Simulation summary

HSE06 on r²SCAN geometries gives an O atom (bonded to 1 In, 1 Ga and 2 Zn at 1.83 to 2.17 Å) in InGaZnO4 quenched into the amorphous state at 3 K ps⁻¹ (quenched structure 2, no defects) (remark: such values missed their lab check; a learned potential made the glass) a quadrupole coupling C_Q of ¹⁷O of 3.46 MHz.